DFT results

Ti2Sc2Ge2C in I4/mmm by r²SCAN → unscreened Drude ħω_p 2.35 eV, energy of the lowest-lying plasmon 17.04 eV, solar-weighted absorptance of an optically thick sample 52 %, daylight transmission at 10 nm thickness 26 %, hyperbolic spectral bandwidth Δ(ħω) 0.00 eV, interband ε2 averaged over 800–2500 nm 22